DFT results

Within r²SCAN+rVV10, Hg<sub>3</sub>AsS<sub>4</sub>Cl [P6<sub>3</sub>mc, no. 186] is found to have an energy of formation of -0.34 eV/atom. Within DFT-r2SCAN, Zr5InPb3 [P63/mcm] is found to have a highest mode slope of 3.4 cm-1/GPa, a highest mode Gruneisen parameter of 1.51, a least Gruneisen parameter of modes from 50 cm-1 of 0.9 and a bulk modulus of 104 GPa.